compound	space group	system	method	remark	result
Zn5STe4	Cm	Sb substituting for Zn (next to 4 Te), 1 in 25	DFT (r2SCAN)	-	theoretical largest energy gap near the Fermi level 0.600 eV; theoretical E_LUMO − E_HOMO 0.600 eV
ordered Mg0.5Hg0.5S	#33	-	hybrid DFT (HSE06)	-	average volume per atom 24.2 A^3/atom
InCuCoSb	#31	-	DFT-LDA	-	average volume per atom 16.1 A^3/atom
MgS (10-10) surface	#186	10.4 Å thin film	DFT (r2SCAN)	-	ionization potential 4.46 eV
HgCd6S3Te4	#160	-	hybrid DFT (HSE06)	-	theoretical largest energy gap near the Fermi level 0.447 eV; theoretical E_LUMO − E_HOMO 0.447 eV
Al2B4As3PSb2	Cm	-	hybrid DFT (HSE06)	-	polycrystalline shear modulus in the Voigt-Reuss-Hill approximation 76.76 GPa; Young's modulus (Voigt–Reuss–Hill average) 184.4 GPa; formation energy referenced to the P3m1 phases of AlB2P2Sb and AlB2As2Sb -23.32 meV/atom; Poisson's ratio from the Hill-averaged bulk and shear moduli 0.201; hardness (Vickers, empirical estimate) 11.59 GPa; speed of sound (longitudinal, polycrystalline) 6.639 km s⁻¹
CdHg3ZnSe5	Imm2	neutral Zn-on-Hg antisite (site 1 of 3), 30-atom cell, from the pure elements	MS-B86bl	doubtful: it includes the strain energy of another functional's geometry	energy of formation -0.91 eV
Cu2RuTi3	#123	-	DFT (r2SCAN)	-	density of states N(E) averaged over approximately E_F ± 0.4 eV 0.754 states/eV per atom; spin polarization around the Fermi energy 0.08 %; largest atomic spin magnetic moment 0.863 Bohr magnetons
AlGa4Cu	#140	point defect Sn_Al, site fraction 1/4	DFT (r2SCAN)	-	density of states N(E) averaged over approximately E_F ± 0.4 eV 0.326 states/eV per atom
Mo7Ta	#123	neutral point defect v_Ta, simulation box of 32 atoms	hybrid DFT (HSE06)	-	density of states N(E) averaged over approximately E_F ± 0.4 eV 0.474 states/eV per atom
ZrSnK2Se4	#10	neutral point defect v_Se (next to 3 K, 1 Sn and 2 Zr), simulation box of 32 atoms	DFT (r2SCAN)	doubtful: the moment doesn't fit the electron count, so bands are partly filled on this k-mesh	net spin magnetic moment per cell 0.926 Bohr magnetons; largest atomic spin magnetic moment 0.180 Bohr magnetons
Pt6CrY	#123	point defect Pd_Pt (next to 8 Pt and 4 Y), site fraction 1/24	hybrid DFT (HSE06)	-	density of states N(E) averaged over approximately E_F ± 0.4 eV 0.522 states/eV per atom; spin polarization around the Fermi energy 23.23 %; net spin magnetic moment per cell 9.087 Bohr magnetons; largest atomic spin magnetic moment 3.479 Bohr magnetons
AlLa2Si (010) surface	#11	12.2 Å thin film	DFT (r2SCAN)	-	avg. NN distance r_NN 2.842 angstrom; film thickness measured between the outermost atomic centers 10.56 angstrom; shortest interatomic distance 2.501 angstrom
FeZn26Se27	#216	-	GAM	-	largest atomic spin magnetic moment 3.346 Bohr magnetons
ZnRhRuTi	#216	-	DFT (PBEsol)	without LO-TO splitting	top zone-centre optical mode 218 cm^-1
CoFeZr4	#97	-	DFT (r2SCAN)	-	length of lattice vector a 6.260 angstrom; c-axis lattice parameter 5.670 angstrom